- LaRhPdP2 (space group P4/nmm), (100) surface, 6.3 Å film: LDA (remark: doubtful: it includes the strain energy of another functional's geometry) surface formation energy 1.58 J/m^2
- (110) FeRu₂Ta surface (space group Fm3̄m, No. 225), slab thickness = 4.3 Å: r2SCAN surface formation energy 2.61 J/m^2
- (010) Co₅MoTi₆ surface (space group Cmmm, No. 65), slab thickness = 12.5 Å: r²SCAN+rVV10 surface formation energy 2.38 J/m^2
- (101) Ag₃Cu₇ surface (space group P4/mmm, No. 123), slab thickness = 11.2 Å: MACE-MPA-0 (machine-learned potential) surface formation energy 1.18 J/m^2
- SrMg2Rh (space group R3m), (11-20) surface, 6.9 Å film: r2SCAN surface formation energy 0.80 J/m^2
- Sr2PdZn (space group R3m), (11-20) surface, 4.4 Å film: SevenNet-0 (machine-learned potential) surface formation energy 0.43 J/m^2
- (101̄0) Fe₂Mo surface (space group P6₃/mmc, No. 194), slab thickness = 12.0 Å: PBEsol surface formation energy 3.36 J/m^2
- (100) P₃Pd₂Pt₂Sr₂ surface (space group I4̄m2, No. 119), slab thickness = 6.3 Å: PET-MAD-S 1.6 (machine-learned potential) surface formation energy 1.21 J/m^2